Simulation summary

Task: estimate the r2SCAN result for CsCl-type RhIn (Pm-3m) (+1.5% (001) biaxial strain).
Answer: density 10.85 g/cm³, mean distance to the nearest neighbour 2.788 Å, shortest distance from Rh to its first shell of neighbours 2.788 Å, longest distance from Rh to its first shell of neighbours 2.788 Å and strain normal to the (001) plane -2.158 %

Q: What does r2SCAN give for Ca2MgPt4Ge3 (P-4m2) (-1% biaxial strain in the (110) plane)?
A: The volume is 19.0 Å³/atom.